Crystal & Symmetry & Method & E$_{mix}$ (ref. BaCaSb and BaScSb, both P4/nmm) [meV per atom] \\
\hline
tetragonal Ba$_4$Ca$_3$ScSb$_4$ & I$\bar{4}$2m & vdW-DF3-opt1 & 25.04 \\